Simulation summary

Within r2SCAN+rVV10, a surface As atom (bonded to H and 3 In; 0.4 Å below the adsorbate-free surface's top heavy atom) beside the adsorbed product of the step MeOH → OMe* + H* (MeOH dissociates at a bond to H) on clean (110)-oriented InAs surface (coverage 0.64 per nm²) (remark: the product may have lower forms) is found to have a bond length As-H of 1.51 Å, a shortest bond length As-In of 2.63 Å and a longest bond length As-In of 2.75 Å.